Simulation summary

| Formula | Space group | Functional | DOS near EF (about ±0.4 eV) [states/eV per atom] |
|---|---|---|---|
| RuCu₃S₄ | I4̄2m, No. 121 | r2SCAN | 0.435 |